Calculated properties

With GGA-PBEsol, we obtain for MgHgZn2Te3Se (space group Cm) a harmonic mean of the directional hole effective masses of 0.187 mₑ and a ΔH$_{mix}$ relative to MgHgZn$_{2}$Se$_{4}$ (I-42m) and MgHgZn$_{2}$Te$_{4}$ (I-42m) of 7.169 meV per atom.
Calculations on titanium at the scandium position (Ti$_\text{Sc}$) in Ir$_{7}$Sc$_{4}$Ge$_{6}$ (space group Im-3m) (1 in 8) with r²SCAN yield a DOS near E$_{F}$ (about ±0.4 eV) of 0.398 states/eV per atom.
With DFT-LDA, we obtain for the (10-11) surface of MgNi2In4 (space group R-3m) (11.1 Å film) a DOS near E$_{F}$ (about ±0.2 eV) of 0.557 states/eV per atom.
Calculations on a neutral Sb vacancy (site 2 of 3) in B6P2AsSb3 (space group P3m1) (48-atom cell) with DFT-LDA yield a theoretical ε(lowest unoccupied) − ε(highest occupied) of 0.121 eV.
With SCAN+rVV10, we obtain for lead at the arsenic position (Pb$_\text{As}$) in a sheet of SnAsTe$_{3}$ (1 in 7) (remark: doubtful: it includes the strain energy of another functional's geometry) a substitutional energy of -0.16 eV.
With r2SCAN+D3(BJ), we obtain for a neutral missing oxygen atom (v$_\text{O}$) (site 1 of 4) in ZnSn$_{2}$MgO$_{4}$ (space group Pm) (32-atom cell) a theoretical width of the largest electronic gap close to E$_{F}$ of 1.155 eV and a theoretical ε(lowest unoccupied) − ε(highest occupied) of 1.155 eV.
With PET-OMat-S+D3(BJ) (machine-learned potential), we obtain for the (100) surface of KAg2PSe4 (space group I-42m) (13.7 Å film) a surface formation energy of 0.32 J m-2.
Calculations on a neutral O interstitial in Cd6SSe5 (space group P31m) (36-atom cell, from the pure elements) with HSE yield an energy of formation of 0.26 eV.
With HSE, we obtain for mercury at the aluminum position (Hg$_\text{Al}$) (3-fold site) in Al$_{3}$Ir (space group P6$_{3}$/mmc) (16.7% Hg) a DOS near E$_{F}$ (about ±0.4 eV) of 0.135 states/eV per atom.
Calculations on Mg4IrRhSn2 (space group P-6m2) with HSE03 yield a DOS near E$_{F}$ (about ±0.4 eV) of 0.343 states/eV per atom.
Calculations on Cd$_{6}$Te$_{4}$SSe (space group Cm) with DFT-LDA yield a harmonic mean of the directional hole effective masses of 0.132 mₑ.
With GGA-PBEsol, we obtain for the (110) surface of antifluorite Mg2Ge (space group Fm-3m) (13.5 Å film) a VBM depth below vacuum of 3.88 eV.
Calculations on hafnium at the titanium position (Hf$_\text{Ti}$) (7-fold site) in Ti$_{5}$Se$_{4}$ (space group I4/m) (1 in 15) with OFR2 (remark: doubtful: it includes the strain energy of another functional's geometry) yield a substitutional energy of 0.27 eV.
Calculations on a (100)-oriented slab of SnZnCo (about 10 Å thick (on the ordered crystal's own axes), with Fe for the outermost Co) with r²SCAN (remark: doubtful) yield a magnetic moment per atom of 0.48 μB/atom.
With HSE, we obtain for Al$_{2}$Bi$_{2}$BaO$_{7}$ (space group R32) an a-axis lattice constant of 5.524 angstrom and a lattice constant c of 24.28 angstrom.
Calculations on a neutral native titanium interstitial (Ti$_\text{i}$) in TiZr$_{2}$GeO$_{8}$ (space group C222) (48-atom cell) with r2SCAN+D3(BJ) yield a net spin magnetic moment per cell of 2 μ_B and a largest local spin magnetic moment μ$_{spin}$ of 0.379 μ_B.
Calculations on palladium at the niobium position (Pd$_\text{Nb}$) in L12 Ru$_{3}$Nb (1 in 8) with r²SCAN (remark: doubtful) yield a substitutional energy of 2.01 eV.
Calculations on PdTiGe (space group P-62m) with HSE yield a DOS near E$_{F}$ (about ±0.4 eV) of 0.371 states/eV per atom.
Calculations on YSc5N6 (space group P4/mmm) with HSE yield a theoretical width of the largest electronic gap close to E$_{F}$ of 0.914 eV and a theoretical ε(lowest unoccupied) − ε(highest occupied) of 0.914 eV.
Calculations on CoSc$_{2}$Mg$_{2}$ (space group I4/mmm) with PET-OMat-S (machine-learned potential) yield a lowest zone-center optical phonon frequency (negative if imaginary) of 112.2 1/cm.
Calculations on platinum at the iridium position (Pt$_\text{Ir}$) in Al$_{4}$Pd$_{3}$Ir (space group R3) (1 in 4) with HSE03 yield a DOS near E$_{F}$ (about ±0.4 eV) of 0.315 states/eV per atom.
Calculations on Sc5GeSe3S2 (space group Cm) with GGA-PBEsol yield a formation enthalpy of -1.70 eV/atom.
With r2SCAN+D3(BJ), we obtain for the (010) face of BiCuO$_{2}$ (space group C2/m) (5.4 Å film) a surface formation energy of 0.66 J m-2.
Calculations on the (001) face of AgBS$_{2}$ (space group C2/c) (9.2 Å film) with HSEsol yield a CBM depth below vacuum of 3.92 eV.